First-principles data

HI* + Cl* → HCl* + I* on Rh(111) was studied in rev-vdW-DF2 (remark: this method missed its lab check), where its ΔE‡ from the separately adsorbed reactants equals 0.05 eV.
the reaction MoCp2Cl2* + Al(CH3)3* → MoCp2Cl* + Al(CH3)3Cl* on Mo(110) was studied in optB88-vdW//rev-vdW-DF2 (remark: the same calculation in rev-vdW-DF2 missed its lab check; the barrier may be far too high, as the path may not begin at the reactant's lowest pose; DFT didn't follow the whole path), where its ΔE‡ from the separately adsorbed reactants equals 0.89 eV.
Within rev-vdW-DF2, the reaction Ru(C6H6)(tmm)* + O* → Ru(C6H6)* + CH2C(CH2)CH2O* on Ru(0001) (tmm: trimethylenemethane) (remark: this method missed its lab check; only an estimate, as no saddle converged) is found to have a ΔE‡ from the separately adsorbed reactants of 0.71 eV.
Within r²SCAN+rVV10//rev-vdW-DF2, the reaction BH3* + F* → BH2* + HF* on Ir(111) precovered with 7.8 F per nm² (1.03 nm² cell) (remark: the same calculation in rev-vdW-DF2 missed its lab check on clean surfaces' barriers) is found to have a ΔE‡ from the separately adsorbed reactants of 0.65 eV and a change in transition-state energy from the clean surface, with both energies relative to the gas of 0.11 eV.
Within rev-vdW-DF2, the reaction acac* + CH3OH* → Hacac* + CH3O* on Co(0001) (Hacac: acetylacetone (enol), acac: acetylacetonate) (remark: this method missed its lab check) is found to have a ΔE‡ from the separately adsorbed reactants of 0.35 eV.
H transfer from N₂H₄* to Me-amd* to form HMe-amd* and NH₂NH* on Cu(111) (HMe-amd: N,N'-dimethylacetamidine, Me-amd: N,N'-dimethylacetamidinate) was studied in rev-vdW-DF2 (remark: this method missed its lab check), where its ΔE‡ from the separately adsorbed reactants equals 0.45 eV.
Within RPBE//rev-vdW-DF2, the reaction Ti(NH2)I2* + H* → Ti(NH2)I* + HI* on N/Ti-terminated TiN(100) (remark: only an estimate, as no saddle converged) is found to have a ΔE‡ from the separately adsorbed reactants of 1.81 eV.
Within r²SCAN+rVV10//rev-vdW-DF2, the WF₆* + B* → WF₅* + BF* step on the (110) surface of W (remark: the same calculation in rev-vdW-DF2 missed its lab check; an adsorbed state has a lower form, perhaps behind a barrier; DFT didn't follow the whole path) is found to have a ΔE‡ from the separately adsorbed reactants of 0.59 eV.